crystal & case & functional & remark & C$_{44}$ [GPa] & C$_{55}$ [GPa] & C$_{66}$ [GPa] \\
\hline
polar orthorhombic (Pca21) ZrO$_{2}$ with V on 6.25% of the cation sites and N on 3.12% of the anion sites & zero stress, single Zr$_{30}$V$_{2}$O$_{62}$N$_{2}$ SQS, single domain, axis 1 ∥ long axis, axis 3 ∥ P (fluorite reference) & r²SCAN+rVV10 & not checked against measurements & 81 & 74 & 111 \\
Hf$_{0.5}$Zr$_{0.5}$O$_{2}$:Ti (Pca2₁, Ti on 12.5% of cation sites) & Hf$_{14}$Zr$_{14}$Ti$_{4}$O$_{64}$ SQS (one configuration), (111) film, in-plane strain -2% biaxial, single domain, long axis labelled 1, polarization axis labelled 3 with its sense taken from the fluorite parent & r²SCAN+rVV10 & not checked against measurements & 91 & 98 & 137 \\